* gas-phase dissociative electron attachment e⁻ + GeCl3(OEt) → GeCl2(OEt) + Cl⁻: B2GP-PLYP-D3(BJ)//ωB97X-D3(BJ) (remark: not checked against measurements) 0 K thermochemical threshold energy 0.37 eV
* the gas-phase dissociative electron attachment e⁻ + PCl2(OSiMe3) → PCl(OSiMe3)⁻ + Cl: r2SCAN-D4//ωB97X-D3(BJ) (remark: not checked against measurements) 0 K thermochemical threshold energy 2.63 eV
* dissociative ionization of gaseous AgCl(CO) by electron impact to give AgCl + CO⁺ + 2 e⁻: r2SCAN-D4//ωB97X-D3(BJ) (remark: not checked against measurements) 0 K thermochemical threshold energy 15.23 eV
* the gas-phase dissociative ionization e⁻ + WF5 → WF4 + F⁺ + 2 e⁻: r2SCAN-D4//ωB97X-D3(BJ) (remark: not checked against measurements) 0 K thermochemical threshold energy 22.40 eV
* gas-phase dissociative electron attachment e⁻ + TiCl3(NHMe) → TiCl3⁻ + NHMe: ωB97M-V//ωB97X-D3(BJ) (remark: not checked against measurements; unsure, as CCSD(T) disagrees) 0 K thermochemical threshold energy 0.87 eV
* the gas-phase ion-pair formation e⁻ + HONO → NO⁺ + OH⁻ + e⁻, parent molecule: nitrous acid: ωB97M-V//ωB97X-D3(BJ) (remark: not checked against measurements) 0 K thermochemical threshold energy 9.70 eV
* the gas-phase dissociative ionization e⁻ + SiHI2 → SiHI + I⁺ + 2 e⁻: PBE0-D3(BJ)//ωB97X-D3(BJ) (remark: not checked against measurements) 0 K thermochemical threshold energy 12.50 eV
* the gas-phase dissociative ionization e⁻ + Htriaz → triaz⁺ + H + 2 e⁻, parent molecule: 1,3-diisopropyltriazene, triaz: the neutral radical of the 1,3-diisopropyltriazenido ligand: r2SCAN-D4//ωB97X-D3(BJ) 0 K thermochemical threshold energy 10.02 eV
* gas-phase dissociative ionization e⁻ + tfac → CH3C(O)CHCO⁺ + CF3 + 2 e⁻, parent molecule: the neutral radical of the trifluoroacetylacetonato ligand: PBE0-D3(BJ)//ωB97X-D3(BJ) (remark: not checked against measurements) 0 K thermochemical threshold energy 10.52 eV
* the gas-phase dissociative ionization e⁻ + AlMe2(SH) → AlMe2 + SH⁺ + 2 e⁻: r2SCAN-D4//ωB97X-D3(BJ) (remark: not checked against measurements) 0 K thermochemical threshold energy 14.45 eV
* gas-phase dissociative ionization e⁻ + IrCp → Ir⁺ + Cp + 2 e⁻: ωB97M-V//ωB97X-D3(BJ) (remark: not checked against measurements; includes a large, rough spin-orbit shift; a ground state's spin is unsure) 0 K thermochemical threshold energy 11.77 eV
* gas-phase ion-pair formation e⁻ + SiMeF2 → SiMeF⁺ + F⁻ + e⁻: PBE0-D3(BJ)//ωB97X-D3(BJ) (remark: not checked against measurements) 0 K thermochemical threshold energy 10.63 eV
* electron-impact ion-pair formation from gas-phase CF$_{3}$OCH$_{3}$ giving CF$_{3}$OCH$_{2}$⁺ and H⁻, parent molecule: methyl trifluoromethyl ether: ωB97M-V//ωB97X-D3(BJ) (remark: not checked against measurements) 0 K thermochemical threshold energy 11.54 eV
* gas-phase dissociative electron attachment e⁻ + W(NtBu)2(NMe2)2 → W(NtBu)2(NMe2) + NMe2⁻: r2SCAN-D4//ωB97X-D3(BJ) (remark: not checked against measurements) 0 K thermochemical threshold energy 3.12 eV
* gas-phase dissociative ionization e⁻ + TaF4(SMe) → TaF3(SMe)⁺ + F + 2 e⁻: PBE0-D3(BJ)//ωB97X-D3(BJ) (remark: not checked against measurements) 0 K thermochemical threshold energy 12.76 eV
* gas-phase dissociative ionization e⁻ + ZnMe(dmae) → Zn(dmae) + CH3⁺ + 2 e⁻, dmae: 2-dimethylaminoethoxo: PBE0-D3(BJ)//ωB97X-D3(BJ) (remark: not checked against measurements) 0 K thermochemical threshold energy 13.09 eV
* gas-phase ion-pair formation e⁻ + GaMeCl → GaCl⁻ + CH3⁺ + e⁻: r2SCAN-D4//ωB97X-D3(BJ) (remark: not checked against measurements) 0 K thermochemical threshold energy 10.69 eV
* Cl-loss channel forming Mo(O)H⁻ in DEA to gaseous Mo(O)HCl: r2SCAN-D4//ωB97X-D3(BJ) (remark: not checked against measurements; a ground state's spin is unsure) 0 K thermochemical threshold energy 3.43 eV
* the gas-phase dissociative ionization e⁻ + Si(OtBu)3 → Si(OtBu)2⁺ + OtBu + 2 e⁻: r2SCAN-D4//ωB97X-D3(BJ) (remark: not checked against measurements) 0 K thermochemical threshold energy 10.63 eV
* ionizing collision of an electron with a free SbH$_{2}$ molecule producing SbH + H⁺ + 2e: ωB97M-V//ωB97X-D3(BJ) (remark: not checked against measurements) 0 K thermochemical threshold energy 16.08 eV
* gas-phase DI channel e⁻ + MoF$_{2}$Cl$_{3}$ → 2e⁻ + MoFCl$_{3}$⁺ + F: PBE0-D3(BJ)//ωB97X-D3(BJ) (remark: not checked against measurements) 0 K thermochemical threshold energy 12.38 eV
* the gas-phase ion-pair formation e⁻ + SiMe2(NC4H8) → SiMe(NC4H8)⁺ + CH3⁻ + e⁻, ligand: pyrrolidino: B2GP-PLYP-D3(BJ)//ωB97X-D3(BJ) (remark: not checked against measurements) 0 K thermochemical threshold energy 9.38 eV
* the gas-phase dissociative electron attachment e⁻ + ZrHCl2 → ZrHCl + Cl⁻: ωB97M-V//ωB97X-D3(BJ) (remark: not checked against measurements) 0 K thermochemical threshold energy 1.76 eV
* gas-phase ion-pair production with cation rearrangement (e⁻ + MoO$_{2}$HCl → MoO$_{2}$H⁺ + Cl⁻ + e⁻): PBE0-D3(BJ)//ωB97X-D3(BJ) (remark: not checked against measurements) 0 K thermochemical threshold energy 8.87 eV
* gas-phase dissociative ionization e⁻ + RhCp(chd) → RhCp⁺ + chd + 2 e⁻, chd: 1,3-cyclohexadiene: B2GP-PLYP-D3(BJ)//ωB97X-D3(BJ) (remark: not checked against measurements) 0 K thermochemical threshold energy 10.31 eV
* gas-phase dissociative electron attachment e⁻ + nPrCOOH → CH2C(O)OH + C2H5⁻, parent molecule: butyric acid: ωB97M-V//ωB97X-D3(BJ) (remark: not checked against measurements) 0 K thermochemical threshold energy 3.86 eV
* gas-phase dissociative electron attachment e⁻ + InMe2(OAc) → InMe2 + OAc⁻: PBE0-D3(BJ)//ωB97X-D3(BJ) (remark: not checked against measurements) 0 K thermochemical threshold energy 1.32 eV
* gas-phase dissociative ionization e⁻ + GeMe2(NH2) → GeMe2 + NH2⁺ + 2 e⁻: r2SCAN-D4//ωB97X-D3(BJ) (remark: not checked against measurements; a structure keeps a stray imaginary mode) 0 K thermochemical threshold energy 13.67 eV
* gas-phase dissociative ionization e⁻ + Ta(NtBu)F3 → TaF3⁺ + NtBu + 2 e⁻: PBE0-D3(BJ)//ωB97X-D3(BJ) (remark: not checked against measurements) 0 K thermochemical threshold energy 13.97 eV
* fragmentation of an isolated BCl(NH$_{3}$) molecule into BCl⁻ and NH$_{3}$ upon electron attachment: CCSD(T)//ωB97X-D3(BJ) (remark: not checked against measurements) 0 K thermochemical threshold energy 0.28 eV
* gas-phase DEA channel NbO(OH)$_{2}$ + e⁻ → NbO(OH) + OH⁻: CCSD(T)//ωB97X-D3(BJ) (remark: not checked against measurements; some of this molecule's thresholds have a large triples correction) 0 K thermochemical threshold energy 3.65 eV
* gas-phase formation of the bare In⁺ ion via e⁻ + In(CF$_{3}$) → In⁺ + CF$_{3}$ + 2e⁻: PBE0-D3(BJ)//ωB97X-D3(BJ) (remark: not checked against measurements) 0 K thermochemical threshold energy 8.12 eV